DFT results

| Compound | Symmetry | System | Method | Remark | Result |
|---|---|---|---|---|---|
| scandium indium nitride ScIn2N3 | Immm | (010)-oriented surface, 9.3 Å thick | GGA-PBEsol | - | surface formation energy 0.94 J/m² |
| ScTi3 intermetallic | P63/mmc | - | r²SCAN | - | near-Fermi-level density of states (DOS, window half-width ≈ 0.4 eV) 1.127 states/eV per atom |
| magnesium aluminum gallium telluride Mg2AlGa3Te8 | C2 | - | HSE | - | density 4.735 g/cc; ⟨d_NN⟩ 2.659 angstrom; a-axis length 8.795 angstrom; unit-cell parameter b 11.84 angstrom; unit-cell parameter c 8.795 angstrom; β (conventional cell) 89.98 deg |
| MgZrZn2 intermetallic | P4/mmm | - | r2SCAN+SOC | - | average volume per atom 17.7 Å³/atom |
| CV2 | - | (110) film, about 7 Å thick, with Ti for the outermost V | GGA-PBEsol | - | near-Fermi-level density of states (DOS, window half-width ≈ 0.2 eV) 0.987 states/eV per atom |
| cobalt gallium germanide Co4Ga3Ge | P4/mmm | iridium substituting for cobalt (8-fold site), site fraction 1/16 | GGA-PBEsol | - | near-Fermi-level density of states (DOS, window half-width ≈ 0.4 eV) 0.562 states/eV per atom; total spin magnetic moment of the cell 5.948 Bohr magnetons; max. atomic spin moment m_s 0.587 Bohr magnetons |
| Mo5Se8Te2 | - | neutral vacancy on the tellurium sublattice (site 2 of 2) in a sheet, simulation box of 30 atoms | HSE06@PBE | - | computed largest eigenvalue gap in the neighborhood of the Fermi level 1.242 eV; computed HOMO-LUMO gap 1.242 eV |
| magnesium zinc oxide MgZn2O3 | - | (10-10) film, thickness ≈ 10 Å, indexed as {211} in the underlying cubic cell, Cu substituted for the outermost Zn | GGA-PBEsol | - | ⟨d_NN⟩ 1.977 angstrom; height difference Δz between the highest and lowest atoms 9.226 angstrom; distance from a substituted site to the nearest host atom in the film 1.871 angstrom |
| SrPd5Bi2 intermetallic | Immm | (001)-oriented surface, 11.5 Å thick | MACE-MPA-0 (machine-learned potential) | - | surface formation energy 0.79 J/m² |
| β-Ge3N4 | P63/m | Li substituting for Ge, 1 in 18 | HSE | doubtful: it includes the strain energy of another functional's geometry | ΔE_sub 5.05 eV |
| indium titanium zinc nitride In2TiZnN | P4/mmm | - | DFT-LDA | - | near-Fermi-level density of states (DOS, window half-width ≈ 0.4 eV) 0.730 states/eV per atom |
| Cd2Zn4S3Se3 | Pmm2 | Bi substituting for Se (site 2 of 3), 1 in 6 | PBEsol+D3 | doubtful: it includes the strain energy of another functional's geometry | ΔE_sub 2.92 eV |
| Ti3TaSn2 | P-3m1 | (10-10) surface, 16.1 Å film | r2SCAN+SOC | - | near-Fermi-level density of states (DOS, window half-width ≈ 0.2 eV) 0.817 states/eV per atom |
| manganese palladium sulfide MnPdS2 | R-3m | (10-10)-oriented surface, 3.6 Å thick | PBEsol+DMFT | - | largest screened d-shell local moment in the paramagnetic phase 3.164 Bohr magnetons; maximum equal-time d-shell moment 3.409 Bohr magnetons |
| Cu3AsS4 | P-43m | selenium substituting for arsenic, site fraction 1/4 | HSE | - | near-Fermi-level density of states (DOS, window half-width ≈ 0.4 eV) 0.172 states/eV per atom |
| TiRuNiAl intermetallic | F-43m | neutral vacancy on the nickel sublattice, simulation box of 32 atoms | r²SCAN | - | avg. 1NN radial relaxation around the defect (+ outward, − inward) -0.086 angstrom; greatest distance moved by any host atom 0.131 angstrom |